When SrVFeP2 (I-4m2, tetragonal) is calculated with DFT (PBEsol), the ΔH_f is -0.8 eV per atom.

When Zr3CuAs (Cmcm, orthorhombic) is calculated with DFT (PBEsol), the ΔH_f is -0.5 eV per atom.